{"compound": "WAs₂O₇", "space_group": "P2₁/c", "method": "PBE", "electron effective mass [mₑ]": 1.09}
{"compound": "GeSi₅N₈", "space_group": "I4̄", "system": "(001) in-plane biaxial strain of +1.5%", "method": "PBE", "electron effective mass [mₑ]": 0.77}
{"compound": "KCuBrI", "space_group": "R3m", "system": "external pressure of 1.5 GPa", "method": "PBE", "electron effective mass [mₑ]": 0.24}
{"compound": "KSbF6", "space_group": "P42/mcm", "system": "at 2.5 GPa", "method": "revTPSS", "electron effective mass [mₑ]": 0.95}
{"compound": "cubic BaTiO₃", "method": "r2SCAN", "electron effective mass [mₑ]": 0.61, "lab value": "BaTiO3 (phase not stated): electron mass = 10 m_e (smallest effective mass, slightly oxygen-deficient)"}
{"compound": "Sc4GeO8", "space_group": "C2/m", "system": "on the lattice of Ga4GeO8", "method": "PBEsol", "electron effective mass [mₑ]": 2.04}
{"compound": "Ge₂SSe", "space_group": "P2₁/m", "system": "(001) in-plane biaxial strain of +2.4%", "method": "LDA", "electron effective mass [mₑ]": 0.25}
{"compound": "TiSiO₄", "space_group": "I4₁md", "system": "(100) in-plane biaxial strain of +1.5%", "method": "PBE", "electron effective mass [mₑ]": 2.10}
{"compound": "Mg2Zn3O5", "space_group": "R3m", "system": "-3% uniaxial strain along [0001], other dimensions held", "method": "vdW-DF-cx", "electron effective mass [mₑ]": 0.23}
{"compound": "Mg2SnS4", "space_group": "Pnma", "system": "+2.4% uniaxial strain along [010], other dimensions held", "method": "PBE", "electron effective mass [mₑ]": 0.27}
{"compound": "MnZn₄S₅", "space_group": "P3m1", "system": "(112̄0) in-plane biaxial strain of -1.6%", "method": "PBE", "remark": "doubtful: the gap is so narrow that the bands may be inverted", "electron effective mass [mₑ]": 2.31}
{"compound": "ZrSi₃O₈", "space_group": "P4̄m2", "method": "r2SCAN", "electron effective mass [mₑ]": 0.71}
{"compound": "calcite-type GaBO₃", "method": "PBEsol+U", "electron effective mass [mₑ]": 0.54}
{"compound": "galena (PbS)", "space_group": "Fm-3m", "method": "GLLB-SC", "electron effective mass [mₑ]": 0.20, "lab value": "electron mass = 0.1 m_e"}
{"compound": "Be₄I₅Br₃", "space_group": "P1", "method": "r²SCAN+D3(BJ)", "electron effective mass [mₑ]": 0.87}
{"compound": "Ga₄PAs₃", "space_group": "R3m", "method": "optB88-vdW", "electron effective mass [mₑ]": 0.04, "lab value": "GaP0.25As0.75 (alloy, F-43m): electron mass = 0.15 m_e (5.7e+18 carriers per cm³, 300 K, n-type, reflectivity and Faraday rotation)"}